First-principles data

crystal, case, theory, remark, O K-edge XAS cross section at the maximum of the sole peak [Mb]
a-InGaZnO4 model prepared by cooling at 270 K/ps, "O atom (neighbours Ga at 1.83 Å (which has 4 O), Ga at 1.93 Å (5 O), Zn at 1.95 Å (4 O)), defect-free, quenched sample 4, 1 eV broadening, energy scale calibrated to ZnO's measured peak", r2SCAN with half a core hole, not checked against measurements; a learned potential made the glass, 1.39